Relaxed structures from a DFT study of these cases:
- a 2-atom Mn cluster on monolayer MoSe2
- a single Mn adatom on monolayer MoSe2
- a 3-atom Mn cluster on monolayer MoSe2
- a 4-atom Mn cluster on monolayer MoSe2
- a 5-atom Mn cluster on monolayer MoSe2
- a 6-atom Mn cluster on monolayer MoSe2

They can include metastable forms and reference structures, such as a clean host or a free molecule. Learned potentials proposed many of the starting structures, and made any amorphous part.

A slab (MnMo16Se32, net moment 5 μB), relaxed in r2SCAN+rVV10:
49
Lattice="13.2152 0 0 6.6076 11.4447 0 0 0 21.8" pbc="T T F"
Se 1.653 0.954 1.986
Se 4.954 0.951 1.989
Se 8.258 0.955 2.001
Se 11.565 0.955 2
Se 3.304 3.815 1.985
Se 6.609 3.818 1.986
Se 9.912 3.825 2.008
Se 13.216 3.816 1.986
Se 4.959 6.676 1.986
Se 8.267 6.681 2.011
Se 11.557 6.682 2.01
Se 14.863 6.676 1.989
Se 6.616 9.533 2.008
Se 9.913 9.529 2.01
Se 13.209 9.534 2.006
Se 16.52 9.536 2.001
Mo 3.297 0.012 3.641
Mo 1.651 2.861 3.642
Mo 4.956 2.861 3.642
Mo 3.304 5.723 3.641
Mo 6.596 5.715 3.643
Mo 13.222 5.711 3.642
Mo 0.007 0.005 3.655
Mo 6.601 0.002 3.655
Mo 9.912 0 3.655
Mo 8.252 2.867 3.655
Mo 11.571 2.865 3.655
Mo 9.913 5.726 3.68
Mo 4.957 8.575 3.655
Mo 8.263 8.583 3.68
Mo 11.562 8.582 3.68
Mo 14.865 8.577 3.655
Se 1.65 0.968 5.314
Se 4.95 0.965 5.305
Se 8.257 0.956 5.308
Se 11.568 0.956 5.309
Se 3.304 3.816 5.295
Se 6.596 3.812 5.31
Se 9.912 3.799 5.319
Se 13.227 3.806 5.314
Se 4.948 6.667 5.31
Se 14.874 6.666 5.305
Se 6.594 9.546 5.319
Se 13.23 9.546 5.322
Se 16.519 9.534 5.308
Se 8.263 6.678 5.351
Se 11.562 6.677 5.353
Se 9.912 9.536 5.353
Mn 9.913 7.633 7.323

A slab (MnMo16Se32, net moment 5 μB), relaxed in r2SCAN+rVV10:
49
Lattice="13.2152 0 0 6.6076 11.4447 0 0 0 21.8" pbc="T T F"
Se 1.653 0.954 1.983
Se 4.955 0.955 1.984
Se 8.26 0.966 1.994
Se 11.563 0.965 1.993
Se 3.304 3.814 1.984
Se 6.606 3.814 1.989
Se 9.912 3.839 2.035
Se 13.219 3.813 1.988
Se 4.966 6.67 1.994
Se 8.281 6.664 2.035
Se 11.539 6.662 2.037
Se 14.856 6.671 1.993
Se 6.617 9.532 1.993
Se 9.911 9.542 1.988
Se 13.205 9.531 1.993
Se 16.519 9.537 1.988
Mo 0 0 3.642
Mo 3.304 0.004 3.644
Mo 6.607 0 3.642
Mo 9.912 -0.001 3.648
Mo 1.655 2.859 3.644
Mo 4.954 2.86 3.644
Mo 3.303 5.722 3.642
Mo 4.955 8.584 3.648
Mo 14.868 8.584 3.648
Mo 8.229 2.866 3.66
Mo 11.596 2.864 3.659
Mo 6.597 5.694 3.66
Mo 9.907 5.719 3.727
Mo 13.228 5.691 3.659
Mo 8.279 8.611 3.659
Mo 11.543 8.611 3.659
Se 8.252 0.941 5.303
Se 11.57 0.941 5.304
Se 1.654 0.955 5.3
Se 4.954 0.955 5.3
Se 3.304 3.813 5.3
Se 6.581 3.799 5.329
Se 13.244 3.799 5.328
Se 4.941 6.676 5.303
Se 14.88 6.676 5.304
Se 6.601 9.55 5.304
Se 13.221 9.548 5.304
Se 16.519 9.537 5.305
Se 9.912 9.57 5.328
Se 9.912 3.747 5.355
Se 8.201 6.711 5.356
Se 11.62 6.709 5.358
Mn 9.905 5.718 7.068

A slab (MnMo16Se32, net moment 5 μB), relaxed in r2SCAN+rVV10:
49
Lattice="13.2152 0 0 6.6076 11.4447 0 0 0 21.8" pbc="T T F"
Se 1.651 0.954 1.985
Se 4.956 0.965 1.994
Se 8.259 0.965 1.993
Se 11.564 0.954 1.984
Se 3.301 3.813 1.989
Se 6.608 3.84 2.033
Se 9.914 3.813 1.988
Se 13.215 3.814 1.985
Se 4.977 6.663 2.033
Se 8.238 6.664 2.034
Se 11.553 6.67 1.994
Se 14.877 6.671 1.994
Se 6.607 9.54 1.988
Se 9.901 9.531 1.994
Se 13.215 9.537 1.989
Se 16.528 9.531 1.993
Mo 0 0.002 3.644
Mo 3.303 0 3.643
Mo 9.913 0.001 3.642
Mo 1.65 2.86 3.645
Mo 11.565 2.86 3.644
Mo 13.215 5.722 3.643
Mo 11.564 8.584 3.649
Mo 14.866 8.584 3.649
Mo 13.215 11.444 3.648
Mo 4.924 2.866 3.659
Mo 8.291 2.866 3.66
Mo 3.292 5.692 3.66
Mo 6.607 5.722 3.723
Mo 9.924 5.692 3.66
Mo 4.976 8.608 3.659
Mo 8.239 8.61 3.66
Se 4.949 0.942 5.304
Se 8.267 0.942 5.303
Se 1.65 0.955 5.3
Se 11.565 0.955 5.3
Se 3.277 3.799 5.329
Se 9.939 3.799 5.329
Se 13.215 3.813 5.3
Se 11.576 6.675 5.304
Se 14.854 6.676 5.304
Se 9.918 9.549 5.304
Se 13.215 9.537 5.306
Se 16.513 9.549 5.303
Se 6.607 9.569 5.329
Se 6.607 3.753 5.354
Se 4.902 6.707 5.354
Se 8.314 6.707 5.354
Mn 6.608 5.723 7.092

A slab (MnMo16Se32, net moment 5 μB), relaxed in PBEsol:
49
Lattice="13.0708 0 0 6.5354 11.3196 0 0 0 21.5617" pbc="T T F"
Se 1.637 0.947 1.936
Se 4.899 0.947 1.937
Se 8.169 0.953 1.945
Se 11.437 0.953 1.945
Se 3.268 3.773 1.939
Se 6.536 3.773 1.947
Se 13.071 3.773 1.945
Se 4.911 6.595 1.947
Se 14.694 6.595 1.947
Se 6.54 9.429 1.94
Se 9.803 9.437 1.932
Se 13.066 9.429 1.941
Se 16.338 9.429 1.945
Se 9.803 3.795 1.987
Se 8.195 6.591 1.989
Se 11.411 6.591 1.989
Mo 0.005 0.001 3.599
Mo 6.531 0.001 3.6
Mo 9.803 0 3.606
Mo 1.638 2.83 3.606
Mo 4.898 2.829 3.606
Mo 8.15 2.831 3.62
Mo 11.457 2.832 3.619
Mo 6.532 5.642 3.618
Mo 13.073 5.64 3.617
Mo 3.268 5.657 3.605
Mo 4.907 8.485 3.606
Mo 8.19 8.514 3.612
Mo 11.416 8.514 3.612
Mo 14.699 8.485 3.607
Mo 9.803 11.318 3.602
Mo 9.803 5.654 3.683
Se 1.637 0.943 5.267
Se 4.898 0.943 5.267
Se 8.16 0.926 5.27
Se 11.446 0.927 5.268
Se 9.804 3.679 5.333
Se 3.268 3.772 5.27
Se 6.516 3.765 5.293
Se 13.09 3.765 5.293
Se 4.891 6.602 5.274
Se 14.713 6.601 5.274
Se 8.134 6.658 5.339
Se 11.471 6.656 5.342
Se 6.532 9.447 5.267
Se 9.803 9.448 5.295
Se 13.074 9.447 5.268
Se 16.339 9.429 5.266
Mn 9.803 5.682 6.789

A slab (MnMo16Se32, net moment 5 μB), relaxed in rev-vdW-DF2:
49
Lattice="13.2148 0 0 6.6074 11.4444 0 0 0 21.7994" pbc="T T F"
Se 1.652 0.956 1.967
Se 4.953 0.955 1.966
Se 8.259 0.965 1.974
Se 11.563 0.961 1.975
Se 3.302 3.815 1.968
Se 6.604 3.816 1.973
Se 9.914 3.841 2.017
Se 13.213 3.817 1.976
Se 4.966 6.67 1.981
Se 8.28 6.664 2.014
Se 11.541 6.66 2.017
Se 14.86 6.672 1.976
Se 6.618 9.531 1.981
Se 9.908 9.541 1.971
Se 13.205 9.532 1.974
Se 16.517 9.538 1.976
Mo 0.003 0.004 3.644
Mo 3.302 0.006 3.643
Mo 6.605 0.002 3.639
Mo 9.91 0.005 3.647
Mo 1.653 2.861 3.643
Mo 4.95 2.86 3.643
Mo 8.238 2.866 3.649
Mo 3.302 5.718 3.644
Mo 4.956 8.583 3.649
Mo 11.546 8.6 3.648
Mo 14.861 8.582 3.648
Mo 11.585 2.86 3.662
Mo 6.607 5.702 3.66
Mo 9.907 5.725 3.722
Mo 13.226 5.704 3.663
Mo 8.278 8.595 3.659
Se 8.25 0.946 5.319
Se 11.57 0.937 5.324
Se 1.655 0.956 5.318
Se 4.954 0.955 5.314
Se 3.303 3.81 5.318
Se 6.588 3.798 5.34
Se 13.231 3.805 5.343
Se 4.944 6.675 5.32
Se 14.883 6.678 5.324
Se 6.604 9.547 5.318
Se 13.215 9.547 5.318
Se 16.515 9.54 5.319
Se 9.916 9.562 5.34
Se 9.932 3.758 5.377
Se 8.199 6.711 5.386
Se 11.621 6.685 5.379
Mn 9.956 5.696 6.986

A slab (Mn2Mo16Se32, net moment 10 μB), relaxed in r2SCAN+rVV10:
50
Lattice="13.2152 0 0 6.6076 11.4447 0 0 0 21.8" pbc="T T F"
Se 1.665 0.957 2.001
Se 4.961 0.955 1.996
Se 8.258 0.956 2.004
Se 11.56 0.952 1.99
Se 3.319 3.823 2.019
Se 6.598 3.809 1.997
Se 9.907 3.811 1.982
Se 13.225 3.825 2
Se 4.946 6.671 1.997
Se 8.25 6.671 1.984
Se 11.57 6.67 1.982
Se 14.87 6.679 1.995
Se 6.602 9.536 1.982
Se 9.909 9.546 1.982
Se 13.236 9.55 2.037
Se 16.521 9.535 2.003
Mo 11.562 2.867 3.643
Mo 6.599 5.718 3.649
Mo 9.909 5.718 3.636
Mo 8.254 8.584 3.636
Mo 11.526 8.562 3.637
Mo 6.612 11.441 3.643
Mo 16.514 11.441 3.644
Mo 6.59 0.052 3.67
Mo 4.967 2.848 3.672
Mo 1.657 2.864 3.661
Mo 8.253 2.878 3.651
Mo 13.214 5.736 3.659
Mo 16.513 5.739 3.671
Mo 14.903 8.542 3.668
Mo 4.967 8.569 3.651
Mo 9.922 11.437 3.659
Se 1.649 0.95 5.308
Se 8.286 0.989 5.329
Se 11.573 0.959 5.292
Se 3.306 3.817 5.32
Se 6.613 3.828 5.323
Se 9.916 3.826 5.3
Se 13.211 3.815 5.308
Se 4.969 6.675 5.322
Se 8.259 6.675 5.291
Se 11.541 6.667 5.307
Se 6.619 9.536 5.3
Se 9.892 9.523 5.307
Se 16.56 9.541 5.328
Se 4.943 0.951 5.371
Se 14.859 6.668 5.369
Se 13.152 9.499 5.359
Mn 13.418 11.322 7.248
Mn 14.861 8.838 7.265

A slab (Mn2Mo16Se32, net moment 10 μB), relaxed in r2SCAN+rVV10:
50
Lattice="13.2152 0 0 6.6076 11.4447 0 0 0 21.8" pbc="T T F"
Se 11.562 0.946 1.996
Se 1.655 0.951 1.991
Se 4.957 0.955 1.996
Se 8.259 0.951 1.99
Se 3.308 3.824 1.986
Se 6.607 3.825 1.987
Se 9.911 3.814 1.985
Se 13.219 3.81 1.986
Se 4.955 6.675 2
Se 8.242 6.687 1.968
Se 11.563 6.669 2.029
Se 14.878 6.686 1.98
Se 6.611 9.53 2.01
Se 9.919 9.522 2.025
Se 13.209 9.523 2.025
Se 16.514 9.528 2.008
Mo 1.66 2.862 3.643
Mo 4.957 2.871 3.645
Mo 8.254 2.862 3.642
Mo 11.568 2.857 3.644
Mo 6.616 5.729 3.65
Mo 9.844 5.733 3.632
Mo 13.27 5.717 3.637
Mo 16.511 5.725 3.65
Mo 0.003 0.003 3.655
Mo 3.298 0.013 3.651
Mo 6.612 0.013 3.652
Mo 4.954 8.577 3.662
Mo 8.255 8.558 3.671
Mo 11.564 8.581 3.7
Mo 14.87 8.565 3.673
Mo 16.515 11.443 3.656
Se 1.649 0.97 5.31
Se 4.954 0.976 5.303
Se 8.264 0.97 5.308
Se 11.563 0.957 5.306
Se 3.307 3.814 5.305
Se 6.608 3.816 5.303
Se 9.904 3.817 5.29
Se 13.224 3.808 5.297
Se 4.956 6.665 5.309
Se 14.86 6.67 5.35
Se 6.603 9.539 5.316
Se 16.524 9.537 5.32
Se 9.893 9.555 5.329
Se 13.232 9.556 5.331
Se 11.567 6.64 5.377
Se 8.266 6.674 5.357
Mn 10.155 7.803 7.405
Mn 12.966 7.795 7.405

A slab (Mn2Mo16Se32, net moment 10 μB), relaxed in r2SCAN+rVV10:
50
Lattice="13.2152 0 0 6.6076 11.4447 0 0 0 21.8" pbc="T T F"
Se 1.65 0.95 1.988
Se 4.957 0.951 1.988
Se 8.264 0.963 1.989
Se 11.565 0.961 1.989
Se 3.305 3.813 2.02
Se 6.628 3.822 1.976
Se 9.914 3.813 2
Se 13.209 3.825 1.982
Se 4.952 6.665 2.024
Se 8.252 6.668 2.008
Se 11.564 6.67 2.007
Se 14.871 6.665 2.016
Se 6.611 9.537 1.992
Se 9.911 9.533 2
Se 13.221 9.535 1.994
Se 16.519 9.537 1.996
Mo 3.3 0 3.649
Mo 6.614 0.002 3.645
Mo 9.913 0.007 3.646
Mo 13.211 0.002 3.647
Mo 5.007 2.866 3.627
Mo 14.823 2.859 3.643
Mo 8.259 2.864 3.654
Mo 11.572 2.864 3.651
Mo 6.611 5.696 3.668
Mo 9.909 5.715 3.661
Mo 13.214 5.708 3.671
Mo 16.503 5.722 3.69
Mo 8.255 8.583 3.656
Mo 11.567 8.584 3.655
Mo 14.864 8.588 3.653
Mo 18.178 8.604 3.652
Se 8.263 0.95 5.306
Se 1.645 0.952 5.303
Se 4.963 0.958 5.293
Se 11.563 0.956 5.306
Se 6.6 3.802 5.346
Se 9.92 3.806 5.312
Se 13.224 3.811 5.342
Se 4.961 6.701 5.321
Se 8.261 6.673 5.32
Se 11.556 6.678 5.318
Se 14.846 6.68 5.335
Se 9.913 9.54 5.307
Se 13.212 9.55 5.312
Se 6.613 9.552 5.311
Se 16.517 9.556 5.306
Se 3.283 3.784 5.361
Mn 5.244 5.125 7.495
Mn 15.666 5.063 7.467

A slab (Mn2Mo16Se32, net moment 10 μB), relaxed in r2SCAN+rVV10:
50
Lattice="13.2152 0 0 6.6076 11.4447 0 0 0 21.8" pbc="T T F"
Se 4.947 0.948 1.994
Se 8.252 0.95 1.977
Se 11.567 0.944 1.977
Se 1.655 0.966 2.009
Se 3.305 3.81 2.003
Se 6.6 3.813 1.981
Se 9.905 3.823 1.977
Se 13.232 3.824 2.039
Se 4.951 6.673 1.988
Se 8.271 6.68 1.996
Se 11.576 6.672 2.009
Se 14.863 6.679 2.003
Se 6.617 9.545 1.996
Se 9.925 9.545 2.017
Se 13.206 9.532 1.994
Se 16.514 9.532 1.981
Mo 6.607 -0.001 3.645
Mo 4.966 2.847 3.65
Mo 11.519 2.836 3.634
Mo 8.255 2.861 3.633
Mo 6.613 5.722 3.641
Mo 16.514 5.719 3.644
Mo 4.958 8.588 3.641
Mo 14.86 8.6 3.65
Mo 16.516 11.441 3.633
Mo 3.307 0.014 3.672
Mo 13.206 0.009 3.656
Mo 1.687 2.844 3.677
Mo 9.915 5.71 3.656
Mo 13.216 5.761 3.678
Mo 8.264 8.586 3.659
Mo 11.577 8.579 3.672
Se 11.538 0.939 5.307
Se 4.975 0.953 5.322
Se 8.26 0.954 5.292
Se 3.356 3.826 5.336
Se 6.62 3.814 5.298
Se 9.886 3.8 5.307
Se 4.967 6.682 5.29
Se 8.256 6.673 5.308
Se 14.902 6.715 5.336
Se 6.604 9.535 5.308
Se 9.913 9.538 5.319
Se 16.524 9.548 5.298
Se 13.224 9.554 5.322
Se 1.644 0.943 5.362
Se 13.128 3.765 5.388
Se 11.55 6.675 5.362
Mn 14.859 3.091 7.189
Mn 13.41 5.601 7.191

A slab (Mn2Mo16Se32, net moment 10 μB), relaxed in r2SCAN+rVV10:
50
Lattice="13.2152 0 0 6.6076 11.4447 0 0 0 21.8" pbc="T T F"
Se 4.968 0.948 2.011
Se 1.664 0.958 1.996
Se 8.257 0.958 2.001
Se 11.559 0.951 1.988
Se 3.317 3.822 2.015
Se 6.598 3.81 1.994
Se 9.906 3.81 1.982
Se 13.225 3.823 1.996
Se 4.946 6.671 1.994
Se 8.252 6.672 1.978
Se 11.566 6.666 1.977
Se 14.868 6.69 2.01
Se 6.6 9.535 1.982
Se 9.904 9.545 1.977
Se 13.23 9.546 2.038
Se 16.521 9.533 2.001
Mo 0.005 0 3.641
Mo 11.565 2.865 3.641
Mo 6.606 5.722 3.645
Mo 9.908 5.719 3.634
Mo 8.254 8.582 3.634
Mo 11.518 8.557 3.635
Mo 16.513 11.441 3.644
Mo 6.617 0.037 3.676
Mo 1.656 2.864 3.659
Mo 4.969 2.858 3.671
Mo 8.253 2.876 3.65
Mo 13.204 5.73 3.657
Mo 16.523 5.735 3.671
Mo 4.965 8.57 3.65
Mo 14.903 8.572 3.676
Mo 9.912 11.431 3.657
Se 1.648 0.952 5.309
Se 8.295 0.993 5.338
Se 11.574 0.96 5.291
Se 3.305 3.816 5.319
Se 6.615 3.831 5.321
Se 9.917 3.825 5.299
Se 13.211 3.812 5.309
Se 4.974 6.674 5.321
Se 8.259 6.676 5.293
Se 11.538 6.661 5.308
Se 6.619 9.537 5.299
Se 9.886 9.523 5.308
Se 16.57 9.548 5.338
Se 4.944 0.952 5.357
Se 14.86 6.667 5.357
Se 13.132 9.488 5.386
Mn 14.862 8.812 7.2
Mn 13.409 11.327 7.196

A slab (Mn2Mo16Se32, net moment 2 μB), relaxed in r2SCAN+rVV10:
50
Lattice="13.2152 0 0 6.6076 11.4447 0 0 0 21.8" pbc="T T F"
Se 4.957 6.677 1.945
Se 1.688 0.931 2.032
Se 8.223 0.932 2.03
Se 11.563 0.956 1.988
Se 3.293 3.808 1.965
Se 6.619 3.808 1.966
Se 9.913 3.813 1.988
Se 13.213 3.813 1.987
Se 8.271 6.673 1.968
Se 11.563 6.718 2.03
Se 14.855 6.672 1.966
Se 6.61 9.55 1.968
Se 16.518 9.55 1.967
Se 4.955 0.936 2.052
Se 9.928 9.547 2.056
Se 13.198 9.546 2.052
Mo 4.955 2.901 3.624
Mo 8.261 2.867 3.649
Mo 11.563 2.861 3.648
Mo 14.865 2.868 3.648
Mo 3.307 5.725 3.611
Mo 6.605 5.725 3.612
Mo 9.907 5.717 3.649
Mo 13.22 5.717 3.648
Mo 4.956 8.58 3.613
Mo 8.228 8.565 3.628
Mo 14.9 8.565 3.625
Mo 16.525 11.443 3.649
Mo 19.816 11.443 3.65
Mo 11.564 8.597 3.727
Mo 9.926 11.437 3.728
Mo 13.201 11.437 3.725
Se 1.63 0.967 5.326
Se 8.279 0.965 5.328
Se 11.562 0.956 5.308
Se 3.299 3.847 5.285
Se 6.612 3.846 5.286
Se 9.913 3.813 5.308
Se 13.214 3.814 5.307
Se 11.564 6.648 5.325
Se 4.955 6.676 5.268
Se 8.235 6.657 5.287
Se 14.892 6.657 5.285
Se 6.579 9.526 5.288
Se 16.548 9.525 5.286
Se 4.956 1.113 5.415
Se 9.78 9.459 5.423
Se 13.349 9.458 5.416
Mn 11.571 10.501 6.499
Mn 11.719 10.676 8.901

A slab (Mn2Mo16Se32, net moment 10 μB), relaxed in r2SCAN+rVV10:
50
Lattice="13.2152 0 0 6.6076 11.4447 0 0 0 21.8" pbc="T T F"
Se 1.653 0.946 1.98
Se 4.957 0.968 2.011
Se 8.257 0.953 1.988
Se 11.562 0.953 1.98
Se 3.306 3.817 2.013
Se 6.6 3.821 2.018
Se 9.909 3.817 1.986
Se 13.209 3.82 1.98
Se 4.957 6.667 2.018
Se 8.253 6.672 2.007
Se 11.565 6.677 1.999
Se 14.88 6.67 2.011
Se 6.608 9.534 1.986
Se 9.913 9.539 1.999
Se 13.216 9.538 1.999
Se 16.517 9.535 1.988
Mo -0.001 0 3.639
Mo 9.911 0 3.642
Mo 14.842 2.847 3.629
Mo 8.272 2.852 3.642
Mo 11.563 2.86 3.639
Mo 18.17 8.599 3.642
Mo 3.299 0.004 3.656
Mo 6.612 0.002 3.656
Mo 4.954 2.866 3.683
Mo 3.307 5.718 3.683
Mo 6.613 5.726 3.683
Mo 9.912 5.72 3.655
Mo 13.217 5.717 3.656
Mo 8.258 8.585 3.655
Mo 11.565 8.584 3.657
Mo 14.871 8.587 3.656
Se 4.956 0.942 5.324
Se 8.27 0.949 5.308
Se 1.638 0.95 5.305
Se 11.564 0.954 5.296
Se 9.923 3.808 5.307
Se 13.206 3.805 5.305
Se 8.277 6.686 5.323
Se 11.565 6.673 5.311
Se 14.857 6.682 5.324
Se 9.91 9.541 5.311
Se 13.217 9.538 5.313
Se 16.52 9.549 5.308
Se 6.607 9.55 5.307
Se 3.269 3.795 5.352
Se 6.628 3.814 5.352
Se 4.966 6.694 5.352
Mn 4.837 4.699 7.125
Mn 4.383 4.436 9.705

A slab (Mn2Mo16Se32, net moment 2 μB), relaxed in r2SCAN+rVV10:
50
Lattice="13.2152 0 0 6.6076 11.4447 0 0 0 21.8" pbc="T T F"
Se 4.944 0.947 1.907
Se 8.288 0.96 1.89
Se 3.268 3.822 1.903
Se 6.627 3.836 1.89
Se 14.861 6.673 1.944
Se 13.204 9.503 1.903
Se 1.678 0.94 2.001
Se 11.571 0.942 1.963
Se 9.919 3.819 1.954
Se 13.214 3.809 1.953
Se 4.955 6.676 1.953
Se 8.254 6.689 1.963
Se 11.557 6.678 1.953
Se 6.609 9.538 1.968
Se 16.519 9.537 1.953
Se 9.912 9.566 2
Mo 6.621 0.006 3.503
Mo 4.968 2.87 3.504
Mo 9.893 0.003 3.602
Mo 8.243 2.852 3.575
Mo 11.564 2.855 3.613
Mo 14.871 2.877 3.615
Mo 3.299 5.711 3.592
Mo 6.601 5.705 3.602
Mo 9.907 5.726 3.613
Mo 13.211 5.72 3.606
Mo 8.24 8.585 3.632
Mo 11.579 8.579 3.615
Mo 14.855 8.585 3.592
Mo 18.166 8.581 3.618
Mo 6.599 11.427 3.632
Mo 3.376 0.042 3.651
Se 3.35 3.775 5.234
Se 13.203 9.597 5.234
Se 1.64 0.989 5.282
Se 8.186 0.959 5.251
Se 11.537 0.951 5.271
Se 6.575 3.748 5.251
Se 9.892 3.804 5.251
Se 13.21 3.826 5.267
Se 4.944 6.658 5.257
Se 8.244 6.654 5.271
Se 11.571 6.666 5.267
Se 14.868 6.677 5.256
Se 6.589 9.527 5.292
Se 9.937 9.509 5.282
Se 16.498 9.536 5.257
Mn 5.399 1.209 5.575
Mn 3.329 0.015 6.876
Se 5.092 1.036 7.953

A slab (Mn2Mo16Se32, net moment 10 μB), relaxed in PBEsol:
50
Lattice="13.0708 0 0 6.5354 11.3196 0 0 0 21.5617" pbc="T T F"
Se 8.16 0.949 1.943
Se 11.44 0.945 1.94
Se 9.796 3.765 1.936
Se 8.157 6.596 1.931
Se 11.442 6.579 1.923
Se 6.525 9.431 1.936
Se 9.784 9.449 1.923
Se 16.339 9.422 1.943
Se 4.915 0.947 1.97
Se 1.647 0.951 1.959
Se 3.28 3.78 1.982
Se 6.522 3.767 1.96
Se 13.084 3.78 1.959
Se 4.889 6.594 1.96
Se 14.715 6.613 1.97
Se 13.08 9.438 1.962
Mo 6.553 0.02 3.629
Mo 1.639 2.833 3.631
Mo 4.912 2.826 3.646
Mo 8.165 2.838 3.613
Mo 11.434 2.835 3.605
Mo 6.537 5.661 3.613
Mo 9.796 5.655 3.592
Mo 13.069 5.671 3.621
Mo 16.34 5.671 3.646
Mo 4.906 8.482 3.613
Mo 8.162 8.486 3.592
Mo 11.39 8.463 3.565
Mo 14.731 8.495 3.629
Mo 6.538 11.315 3.605
Mo 9.812 11.312 3.621
Mo 16.328 11.314 3.591
Se 1.63 0.935 5.282
Se 4.908 0.934 5.34
Se 11.44 0.945 5.257
Se 8.212 0.959 5.312
Se 3.267 3.772 5.304
Se 6.55 3.786 5.295
Se 9.806 3.784 5.269
Se 13.062 3.774 5.282
Se 4.92 6.609 5.295
Se 8.173 6.605 5.264
Se 11.411 6.598 5.265
Se 14.7 6.614 5.339
Se 6.546 9.43 5.269
Se 9.786 9.413 5.265
Se 13 9.392 5.255
Se 16.373 9.462 5.312
Mn 14.638 8.836 7.053
Mn 13.335 11.091 7.051

A slab (Mn2Mo16Se32, net moment 10 μB), relaxed in rev-vdW-DF2:
50
Lattice="13.2148 0 0 6.6074 11.4444 0 0 0 21.7994" pbc="T T F"
Se 1.662 0.96 1.99
Se 4.967 0.958 1.999
Se 8.253 0.958 1.974
Se 11.563 0.954 1.973
Se 3.314 3.82 2.008
Se 6.595 3.81 1.988
Se 9.906 3.809 1.969
Se 13.226 3.821 1.99
Se 4.946 6.668 1.988
Se 8.25 6.671 1.965
Se 11.566 6.654 1.957
Se 14.876 6.684 1.999
Se 6.6 9.536 1.969
Se 13.224 9.542 1.993
Se 16.519 9.529 1.974
Se 9.894 9.551 1.957
Mo 11.56 2.865 3.647
Mo 9.905 5.718 3.636
Mo 8.253 8.58 3.636
Mo 11.521 8.559 3.609
Mo 6.609 11.44 3.647
Mo 16.507 11.438 3.635
Mo 6.625 0.021 3.667
Mo 1.656 2.864 3.67
Mo 4.964 2.86 3.681
Mo 8.255 2.87 3.651
Mo 3.307 5.73 3.681
Mo 6.609 5.723 3.652
Mo 13.211 5.731 3.66
Mo 4.961 8.576 3.651
Mo 14.893 8.588 3.667
Mo 9.917 11.436 3.66
Se 1.648 0.947 5.331
Se 11.564 0.954 5.31
Se 6.62 3.827 5.341
Se 9.912 3.824 5.319
Se 13.207 3.815 5.331
Se 4.973 6.681 5.341
Se 8.262 6.677 5.316
Se 11.54 6.673 5.317
Se 6.616 9.534 5.319
Se 9.897 9.519 5.317
Se 13.157 9.504 5.311
Se 4.96 0.948 5.379
Se 8.294 0.97 5.36
Se 3.303 3.814 5.351
Se 14.863 6.683 5.379
Se 16.55 9.559 5.36
Mn 14.803 8.946 7.193
Mn 13.494 11.209 7.19

A slab (Mn2Mo16Se32, net moment 2 μB), relaxed in PBEsol:
50
Lattice="13.0708 0 0 6.5354 11.3196 0 0 0 21.5617" pbc="T T F"
Se 11.437 0.944 1.936
Se 3.259 3.761 1.913
Se 6.545 3.761 1.913
Se 9.804 3.773 1.936
Se 13.07 3.773 1.936
Se 4.902 6.603 1.885
Se 8.185 6.602 1.914
Se 14.69 6.601 1.913
Se 6.543 9.447 1.914
Se 16.333 9.447 1.913
Se 1.681 0.916 1.991
Se 4.9 0.91 2.025
Se 8.122 0.916 1.99
Se 11.437 6.657 1.991
Se 9.832 9.45 2.027
Se 13.042 9.448 2.025
Mo 8.17 2.837 3.604
Mo 11.437 2.83 3.601
Mo 14.704 2.837 3.604
Mo 4.902 2.869 3.583
Mo 3.272 5.662 3.559
Mo 6.532 5.662 3.56
Mo 9.797 5.655 3.604
Mo 13.077 5.656 3.604
Mo 4.902 8.485 3.56
Mo 8.137 8.471 3.585
Mo 14.739 8.47 3.583
Mo 16.345 11.316 3.603
Mo 19.599 11.317 3.604
Mo 11.437 8.505 3.712
Mo 9.817 11.311 3.713
Mo 13.056 11.311 3.71
Se 3.261 3.812 5.247
Se 6.543 3.812 5.247
Se 4.902 6.603 5.221
Se 8.14 6.578 5.248
Se 14.735 6.578 5.247
Se 6.499 9.42 5.248
Se 16.376 9.42 5.247
Se 11.436 0.946 5.268
Se 1.599 0.964 5.294
Se 8.203 0.963 5.293
Se 9.805 3.771 5.268
Se 13.068 3.772 5.267
Se 11.438 6.563 5.295
Se 4.9 1.135 5.405
Se 9.639 9.338 5.41
Se 13.235 9.336 5.404
Mn 11.44 10.377 6.287
Mn 11.491 10.389 8.499

A slab (Mn2Mo16Se32, net moment 2 μB), relaxed in rev-vdW-DF2:
50
Lattice="13.2148 0 0 6.6074 11.4444 0 0 0 21.7994" pbc="T T F"
Se 3.291 3.805 1.947
Se 6.619 3.805 1.945
Se 4.955 6.675 1.922
Se 8.274 6.67 1.945
Se 14.852 6.67 1.947
Se 6.609 9.553 1.945
Se 16.515 9.552 1.945
Se 1.691 0.932 2.019
Se 4.955 0.929 2.044
Se 8.22 0.931 2.017
Se 11.564 0.957 1.973
Se 9.914 3.814 1.973
Se 13.213 3.814 1.975
Se 11.563 6.721 2.02
Se 9.934 9.55 2.045
Se 13.193 9.549 2.045
Mo 4.956 2.902 3.62
Mo 8.26 2.867 3.647
Mo 11.563 2.861 3.649
Mo 3.306 5.724 3.605
Mo 6.604 5.723 3.604
Mo 9.907 5.719 3.649
Mo 4.955 8.58 3.604
Mo 8.223 8.562 3.618
Mo 14.902 8.563 3.621
Mo 16.525 11.442 3.647
Mo 19.817 11.442 3.649
Mo 14.866 2.866 3.651
Mo 13.219 5.719 3.651
Mo 11.563 8.598 3.738
Mo 9.923 11.438 3.738
Mo 13.203 11.437 3.736
Se 8.285 0.968 5.344
Se 11.563 0.955 5.323
Se 3.3 3.85 5.3
Se 6.612 3.85 5.299
Se 9.912 3.814 5.323
Se 13.213 3.814 5.324
Se 4.956 6.676 5.274
Se 8.23 6.654 5.298
Se 14.896 6.655 5.3
Se 6.574 9.522 5.298
Se 16.552 9.524 5.299
Se 1.628 0.967 5.351
Se 4.957 1.129 5.437
Se 11.563 6.648 5.35
Se 9.758 9.449 5.435
Se 13.367 9.451 5.438
Mn 11.559 10.491 6.399
Mn 11.54 10.496 8.653
